| Crystal | Symmetry | Case | Functional | Remark | Lattice contribution to the thermal conductivity at 200 K [W/m-K] | Lattice contribution to the thermal conductivity at 400 K [W/m-K] | Lattice contribution to the thermal conductivity at 600 K [W/m-K] |
|---|---|---|---|---|---|---|---|
| β-Si₃N₄ | - | point defect Ptᵢ, neutral defects, 1 × 10²⁰ cm⁻³, directionally averaged | r²SCAN + T-matrix and Boltzmann transport | this method missed its lab check; may not be converged in the phonon mesh; the change in the bonds probably reaches beyond the atoms calculated; this method makes the pure crystal's conductivity far too high | 134 | 81.3 | 56.6 |
| diamond-cubic Ge | Fd-3m | S on Ge's site, charge +2, no free-carrier scattering, 1e20 defects/cm³ | r²SCAN + T-matrix and Boltzmann transport | this method missed its lab check on dopants that give free carriers | 66.2 | 35.2 | 23.9 |
| α-Ga2O3 | R-3c | Cr on Ga's site, neutral, 3 unpaired electrons, 1e20 defects/cm³, averaged over directions | r²SCAN + T-matrix and Boltzmann transport | this method missed its lab check; leaves out scattering by the defect's spin or reorientation | 27.3 | 11.5 | 7.46 |
| AlSb | F4̄3m | point defect Mo_Al, charge state +1, 2 unpaired electrons, free-carrier scattering neglected, defect concentration 1 × 10²⁰ cm⁻³ | r²SCAN + T-matrix and Boltzmann transport | this method missed its lab check on dopants that give free carriers; the defect's scattering is probably a little low; leaves out scattering by the defect's spin or reorientation | 38.6 | 22.8 | 16.1 |
| wurtzite GaN | P63mc | interstitial Zn, neutral, 1e20 defects/cm³, averaged over directions | PBEsol (partly with r²SCAN force constants) + T-matrix and Boltzmann transport | the same calculation in r2SCAN missed its lab check | 139 | 75.0 | 54.3 |
| rutile SnO2 | P42/mnm | Fe on Sn's site, charge -1, 5 unpaired electrons, no free-carrier scattering, 1e20 defects/cm³, averaged over directions | PBEsol (partly with r²SCAN force constants) + T-matrix and Boltzmann transport | the same calculation in r2SCAN missed its lab check on dopants that give free carriers; the defect's scattering is probably a little low; leaves out scattering by the defect's spin or reorientation | 56.7 | 25.4 | 16.2 |
| α-Al₂O₃ | - | point defect Fᵢ, defect charge +1, conc. 1E20 cm-3, w/o free-carrier scattering, directional avg. | r²SCAN + T-matrix and Boltzmann transport | this method missed its lab check on dopants that give free carriers; the defect's scattering is probably a little low; may not be converged in the phonon mesh | 47.9 | 22.1 | 15.1 |
| 4H-SiC | - | point defect Sc_C, 4H, h-site C, charge +3, 2 unpaired electrons, Sc off-site, interstitial-plus-vacancy-like, no free-carrier scattering, 1×10²⁰ cm⁻³, direction-averaged | r²SCAN + T-matrix and Boltzmann transport | this method missed its lab check on dopants that give free carriers; the defect's scattering is probably a little low; leaves out scattering by the defect's spin or reorientation | 232 | 105 | 74.1 |
| zinc-blende GaAs | F4̄3m | point defect Ptᵢ, electrically neutral, 1x10^20 defects/cc | PBEsol (partly with r²SCAN force constants) + T-matrix and Boltzmann transport | the same calculation in r2SCAN missed its lab check; rough, as an atom is too loosely held to be harmonic | 18.3 | 11.8 | 8.80 |
| zinc-blende ZnSe | F-43m | Sb on Zn's site, charge +1, no free-carrier scattering, 1e20 defects/cm³ | HSE06 (partly with r²SCAN force constants) + T-matrix and Boltzmann transport | the same calculation in r2SCAN missed its lab check on dopants that give free carriers; the defect's scattering is probably a little low; from a small supercell, whose images affect the defect strongly | 12.2 | 7.12 | 4.92 |
| MgO | Fm-3m | Pd on Mg's site, neutral, 2 unpaired electrons, 1e20 defects/cm³ | HSE06 (partly with r²SCAN force constants) + T-matrix and Boltzmann transport | the same calculation in r2SCAN missed its lab check; leaves out scattering by the defect's spin or reorientation | 60.2 | 32.0 | 21.1 |
| B4 zinc oxide | - | K replacing Zn, q = -1, defect density 1×10²⁰ cm⁻³, without phonon-carrier scattering, orientational average | r²SCAN + T-matrix and Boltzmann transport | this method missed its lab check on dopants that give free carriers; the defect's scattering is probably a little low | 43.9 | 23.1 | 15.4 |
| ZB InP | - | point defect Cr_In, charge state 0, 3 unpaired spins, defect concentration 1e20 cm⁻³ | r²SCAN + T-matrix and Boltzmann transport | this method missed its lab check; leaves out scattering by the defect's spin or reorientation; rough, as its electronic state depends on the k-points | 14.5 | 10.4 | 8.11 |
| zinc-blende Ge₀.₅Si₀.₅ | F4̄3m | point defect Fe_Si, ordered configuration, -2 charge state, 4 unpaired spins, carrier scattering excluded, defect density 1e20 cm⁻³ | r²SCAN + T-matrix and Boltzmann transport | this method missed its lab check on dopants that give free carriers; leaves out scattering by the defect's spin or reorientation; the real, disordered material conducts heat much less well | 65.4 | 38.3 | 28.8 |